DFT results

molybdenum platinum silicide (MoPt2Si3) in Pmc2_1, No. 26, -2.25% uniaxial strain along [001] by PBE -> longest distance from Si to its first shell of neighbours 2.704 Å, mean transverse strain 0.581 %